monoclinic HfO2 (space group P21/c), interstitial Ir, net spin 0 μB at charge +1 and 1 μB at charge 0 / r2SCAN meta-GGA (remark: one charge is never the lowest (negative U); the host also self-traps holes; such barriers missed their lab check, and real ones can be far lower) / classical capture barrier from the configuration-coordinate curves (hole capture at charge 0) 1.14 eV